First-principles data

monoclinic ZnAg2SiS4 in Pc, Si vacancy defect
functional: r2SCAN with HSE06 band edges
remark: further charges may be stable
ε(−1/−2) − Ev: 1.81 eV
Ec − ε(−1/−2): 1.14 eV
ε(−2/−4) − Ev: 2.95 eV
Ec − ε(−2/−4): 0.01 eV

orthorhombic BaP10 in Cmc21, (011)-oriented surface, terminated by 2 P over 2 P and Ba, from the bulk band edges
functional: DFT-r2SCAN
conduction band minimum below the vacuum level: 3.52 eV

orthorhombic GaInBa2O5 in Imma, K on the Ba site
functional: r2SCAN with HSE06 band edges
remark: further charges may be stable
ε(0/−1) − Ev: 0.32 eV
Ec − ε(0/−1): 2.59 eV

2H-AlAuO2, (10-11)-oriented surface, terminated by O (out of AuO) over Al, from the bulk band edges
functional: DFT-r2SCAN
ionization energy: 6.70 eV

BiBO3 in P21/c, O vacancy, site 4e at 0.26 0.02 0.36
functional: r2SCAN with HSE06 band edges
remark: further charges may be stable
PL FWHM (300 K, hole capture, initial charge 0): 0.62 eV

Rh0.746Cu0.254 in Fm-3m, random solid solution
functional: DFT-r2SCAN
volume per atom: 13.3 A^3/atom

Lu3AlO6 in Cmc21, interstitial H, in the growth that favours it most
functional: r2SCAN with HSE06 band edges
formation energy in the +1 charge state with the Fermi level at the valence band maximum: -1.41 eV
formation energy in the -1 charge state with the Fermi level at the valence band maximum: 5.21 eV

2H-tin(IV) sulfide in P-3m1, Sn vacancy defect, in the growth limit that most favours this defect
functional: r2SCAN+rVV10 with HSE06 band edges
remark: further charges may be stable
midgap formation energy: 2.36 eV

tetragonal ordered CuIn0.5Al0.5S2 in I-4, In on the Cu site, 2c site at fractional coordinates (0, 0.5, 0.25), growth optimized for forming this defect
functional: r2SCAN with HSE06 band edges
formation energy in the +2 charge state with the Fermi level at the valence band maximum: -0.82 eV
formation energy in the 0 charge state with the Fermi level at the valence band maximum: 1.91 eV
formation energy in the -1 charge state with the Fermi level at the valence band maximum: 4.23 eV
formation energy in the -2 charge state with the Fermi level at the valence band maximum: 6.54 eV

tetragonal VZrSi in P4/nmm, (100)-oriented surface, terminated by VZrSi over VZrSi
functional: DFT-r2SCAN
work function φ: 3.83 eV

RuTe2 in Pa-3, Sb on Te's site, in the growth that favours it most
functional: r2SCAN with HSE06 band edges
midgap formation energy: 1.06 eV

tetragonal NiCoCaSi2 in I-4m2, (103)-oriented surface, terminated by Co over Si and, on the other side, terminated by Ni over Si
functional: DFT-r2SCAN
average surface energy: 1.36 J m⁻²
average tensile surface stress (τ11 + τ22)/2: -0.3 N/m

CaF2 in Fm-3m, Pd migration by the interstitial mechanism, fluorite-type, charge +2, unpaired electrons: 2
functional: DFT-HSE06
remark: r2SCAN's barrier changed by -0.37 eV from the smaller supercell to the larger, so it may not be converged in the cell's size
E_mig for 3D diffusion: 2.30 eV

dolomite-type SrSnB2O6
functional: DFT-r2SCAN
calculated minimum direct energy gap: 5.15 eV
calculated SOC-corrected band gap: 4.62 eV

monoclinic ordered Hf0.5Zr0.5O2 in Pc, complex of Ga on the Hf site and Ga on the Hf site, modeled as an ordered alloy
functional: DFT-HSE06
remark: the host may rearrange around Ga_Hf–Ga_Hf(0)
ε(0/−2) − Ev: 1.67 eV
Ec − ε(0/−2): 3.91 eV

zinc blende Si0.5Ge0.5 in F-43m, complex of B on the Si site and B on the Si site, modeled as an ordered alloy
functional: DFT-HSE06
remark: B_Si–B_Si(-2) can rearrange into a lower defect; shallow levels aren't counted
charge state stable across the entire band gap: -2 e

orthorhombic RuCa4 in Ibam
functional: r2SCAN+rVV10
d_interlayer (bulk): 7.16 angstrom
shortest distance between atoms in adjacent layers: 3.89 angstrom

h-boron nitride, complex of an interstitial H atom and C on the B site
functional: DFT-HSE06
remark: shallow levels aren't counted
most positive stable net charge: 2 e
minimum stable defect charge q: 0 e

YP0.5V0.5O4 in I41/amd, random solid solution
functional: DFT-r2SCAN
enthalpy of formation: -3.29 eV per atom

LaNi2Si2 in I4/mmm, (101) surface, ending in half a plane of La over Ni
functional: DFT-r2SCAN
work function φ: 2.84 eV

orthorhombic GaTeCl in Pnnm, F on the Te site
functional: r2SCAN+rVV10 with HSE06 band edges
remark: further charges may be stable
ZPL (e⁻ capture at q = +1): 1.64 eV
structural relaxation energy after a defect of charge +1 captures an electron: 1.08 eV
mean phonon energy of the q → q − 1 electron-capture transition with q = +1: 13 meV
lower limit of the Huang-Rhys parameter for electron capture at q = +1: 83.7
classical electron capture barrier for charge state +1: 0.07 eV

LaAgTiO4 in P4/nmm, (001) surface, ending in Ag over O, from the bulk band edges
functional: DFT-r2SCAN
conduction band minimum below the vacuum level: 3.76 eV

monoclinic Ga2SrGe2O8 in P21/c, Ga on the Ge site, at (0.06, 0.08, 0.74), Wyckoff 4e, for the growth condition that minimizes the defect's E_f
functional: r2SCAN with HSE06 band edges
formation energy in the +1 charge state with the Fermi level at the valence band maximum: 1.74 eV
formation energy in the 0 charge state with the Fermi level at the valence band maximum: 1.76 eV
formation energy in the -1 charge state with the Fermi level at the valence band maximum: 3.82 eV

rhombohedral ordered Ga0.5Al0.5BO3 in R-3, (10-14)-oriented surface, terminated by 2 O over GaAlB2O2, from the bulk band edges
functional: DFT-r2SCAN
ionization energy: 8.42 eV

hexagonal Ru2Ba5O10 in P63/mmc, (10-10)-oriented surface, terminated by a half-occupied layer of Ba4O2 over 2 O
functional: DFT-r2SCAN
γ_surf: 0.76 J m⁻²

orthorhombic Cs2Te3 in Cmc21, As on the Te site, at (0, 0.28, 0.65), Wyckoff 4a
functional: r2SCAN+rVV10 with HSE06 band edges
number of unpaired electrons in the +1 charge state: 0.00
number of unpaired electrons in the 0 charge state: 1
number of unpaired electrons in the -1 charge state: 0.00

Pr2O2Te in I4/mmm, (001) surface, ending in half a plane of Te over Pr, from the bulk band edges
functional: DFT-r2SCAN
remark: 4f levels left out
conduction band minimum below the vacuum level: 4.12 eV

Cr0.062Sr0.938O in Fm-3m, random solid solution
functional: DFT-HSE06
calculated band gap: 2.80 eV

kesterite SnZnCuAgSe4, Sb on the Sn site
functional: r2SCAN+rVV10 with HSE06 band edges
ZPL position for hole capture by a center of charge 0: 0.47 eV
Franck–Condon relaxation energy on hole trapping by the 0 charge state: 0.10 eV
Eem (radiative h⁺ capture, initial charge 0): 0.37 eV
PL FWHM (300 K, hole capture, initial charge 0): 0.17 eV

CdZnTe2 in P-4m2, Li on Cd's site, in the growth that favours it most
functional: r2SCAN+rVV10 with HSE06 band edges
midgap formation energy: -0.02 eV

tetragonal BeAg2GeS4 in I-4, self-trapped hole (STH)
functional: DFT-r2SCAN
remark: no self-trapped carrier was found
self-trapping energy: 0.00 eV

monoclinic hafnium dioxide in P21/c, complex of N on the O site and N on the O site
functional: DFT-HSE06
ε(+4/+3) − Ev: 1.33 eV
Ec − ε(+4/+3): 4.35 eV
ε(+3/+2) − Ev: 2.09 eV
Ec − ε(+3/+2): 3.60 eV
ε(+2/+1) − Ev: 2.51 eV
Ec − ε(+2/+1): 3.18 eV